With HSE06 ΔSCF on r²SCAN+rVV10 geometries, we obtain for a C atom (bonded to H and 2 C; one of 3 alike) of intact adsorbed pyridine on hydroxylated monoclinic HfO$_{2}$ (-111) facet with 2.3 terminal OH and 2.3 μ-OH groups per nm² (coverage 0.76 × 10¹⁴ cm⁻²) (remark: its lab check passed, but had no case like this) an E$_{B}$(C 1s) (adsorbate-free surface E$_{vac}$ = 0, calibrated to one experimental line) of 290.85 eV.
With r²SCAN ΔSCF on r²SCAN+rVV10 geometries, we obtain for a C atom (in C2H6Al; bonded to 3 H and Al, and to Mo of the surface) of reacted AlMe2Cl (split into C2H6Al (on Mo) and Cl (on Mo)) on clean (110) surface of molybdenum (coverage 0.89 × 10¹⁴ cm⁻²) (remark: its lab check passed, but had no case like this; other products may be lower) a C 1s core-level binding energy relative to E$_{F}$ (calibrated against one experimental peak) of 283.38 eV.
Calculations on a C atom (bonded to 3 H and Al; C-Al 2.03 Å) of intact adsorbed AlMe3 on bare amorphous InGaZnO$_{4}$ substrate (coverage 0.86 × 10¹⁴ cm⁻²) with HSE06 ΔSCF on r²SCAN+rVV10 geometries (remark: its lab check passed, but had no case like this; one small patch, and a learned potential made the glass; at best metastable, as a reacted form is lower) yield an E$_{B}$(C 1s) (adsorbate-free surface E$_{vac}$ = 0, calibrated to one experimental line) of 289.69 eV.
With PBEsol ΔSCF on r²SCAN+rVV10 geometries, we obtain for a C atom (in C6H18N3Zr; bonded to 3 H and N; one of 6 alike) of the adsorbed product of the step Si-H* + Zr(NMe2)4 → Si-Zr(NMe2)3* + HNMe2 on hydrogen-passivated Si(100)-2×1 surface with a single H on every dimer atom (coverage 0.85 × 10¹⁴ cm⁻²) (remark: its lab check passed, but had no case like this; the product may have lower forms) an E$_{B}$(C 1s) (adsorbate-free surface E$_{vac}$ = 0, calibrated to one experimental line) of 290.93 eV.
With HSE06 ΔSCF on r²SCAN+rVV10 geometries, we obtain for a C atom (in C7H5O2Ru; bonded to H, 2 C and Ru; one of 5 alike) of the adsorbed product of the step O-H* + RuCpEt(CO)2 → O-Ru(C5H5)(CO)2* + C2H6 on (101) surface of α-cristobalite SiO$_{2}$ with a single-silanol density of 4.9 nm⁻² (coverage 0.61 × 10¹⁴ cm⁻²) (remark: its lab check passed, but had no case like this; the product may have lower forms) an E$_{B}$(C 1s) (adsorbate-free surface E$_{vac}$ = 0, calibrated to one experimental line) of 291.46 eV.
Calculations on a C atom (in C3H9Si; bonded to 3 H and Si; one of 3 alike) of reacted SiHMe3 (split into C3H9Si (on O) and H (on Ru)) on Ru(0001) with one hcp-bound O atom per four top-layer Ru atoms (2×2 periodicity) (coverage 0.99 × 10¹⁴ cm⁻²) with RPBE ΔSCF on r²SCAN+rVV10 geometries (remark: its lab check passed, but had no case like this; other products may be lower; the hole is probably overscreened in this small cell) yield a C 1s core-level binding energy relative to E$_{F}$ (calibrated against one experimental peak) of 284.23 eV.
Calculations on a C atom (bonded to N and 2 C; C-N 1.36 Å, C-C 1.39 to 1.41 Å) of gaseous benzotriazole (isolated molecule) with HSE06 ΔSCF on r²SCAN+rVV10 geometries yield an E$_{B}$(C 1s) (E$_{vac}$ = 0, calibrated to one experimental line) of 291.87 eV and a C 1s binding energy shift relative to C bonded to 4 H in gas-phase CH$_{4}$ of 1.03 eV.
With r²SCAN ΔSCF on r²SCAN+rVV10 geometries, we obtain for a C atom (bonded to 2 H, C and Al, and to Ru of the surface; C-C 1.53 Å, C-Al 2.01 Å, C-surface Ru 2.52 Å) of intact adsorbed AlEt3 on RuAl(110) (clean surface) (coverage 1.00 × 10¹⁴ cm⁻²) (remark: its lab check passed, but had no case like this) a C 1s core-level binding energy relative to E$_{F}$ (calibrated against one experimental peak) of 283.38 eV.
With PBEsol ΔSCF on r²SCAN+rVV10 geometries, we obtain for a C atom (bonded to H, 2 C and Co; one of 5 alike) of intact adsorbed CoCp(CO)2 on bare NiAl(110) (coverage 1.08 per nm²) (remark: its lab check passed, but had no case like this) a C 1s core-level binding energy relative to E$_{F}$ (calibrated against one experimental peak) of 284.46 eV.
Calculations on a C atom (bonded to 3 F and C; C-F 1.34 to 1.35 Å, C-C 1.53 Å) of intact adsorbed hexafluoroacetylacetone (enol) on clean (111) surface of iridium (coverage 0.98 × 10¹⁴ cm⁻²) with RPBE ΔSCF on r²SCAN+rVV10 geometries (remark: its lab check passed, but had no case like this) yield a C 1s core-level binding energy relative to E$_{F}$ (calibrated against one experimental peak) of 290.73 eV.
Calculations on a C atom (bonded to 2 H and 2 C; C-C 1.48 to 1.52 Å) of intact adsorbed butanal on amorphous Al$_{2}$O$_{3}$ surface at a coverage of 7.2 OH per nm² (coverage 0.90 × 10¹⁴ cm⁻²) with HSE06 ΔSCF on r²SCAN+rVV10 geometries (remark: one small patch, and a learned potential made the glass; the surface is metastable, as it has a lower form; less sure, as electrons probably drifted into a level that the hole pulls down) yield an E$_{B}$(C 1s) (adsorbate-free surface E$_{vac}$ = 0, calibrated to one experimental line) of 291.42 eV.
With PBEsol ΔSCF on r²SCAN+rVV10 geometries, we obtain for a C atom (in CH3; bonded to 3 H, and to N of the surface) of reacted CH2 (turned into CH3 (with H from the slab, on N)) on β-Si3N4(0001) with 6.0 NH2 and 6.0 NH per nm² (coverage 0.67 per nm²) (remark: its lab check passed, but had no case like this; other products may be lower) an E$_{B}$(C 1s) (adsorbate-free surface E$_{vac}$ = 0, calibrated to one experimental line) of 289.80 eV.